First-principles data

interstitial C near the interface of SiO2 on 4H-SiC(11-20), 4.7 Å into the amorphous SiO2 from interface 1, bonded to 2 O + 1 Si at charge +2, bonded to 1 O + 2 Si at charge -2 by HSE06 (remark: one site in one model; a metastable level; includes a wider rearrangement of the stack; the defect moves or rebonds away from this site; not converged with the cell's size; this method missed its lab check) → transition level above valence band of 4H-SiC (+2/+1) 2.39 eV, transition level below conduction band of 4H-SiC (+2/+1) 0.75 eV, transition level above valence band of amorphous SiO2 (+2/+1) 4.69 eV, transition level below conduction band of amorphous SiO2 (+2/+1) 2.78 eV, transition level above valence band of 4H-SiC (+1/0) 0.66 eV, transition level below conduction band of 4H-SiC (+1/0) 2.48 eV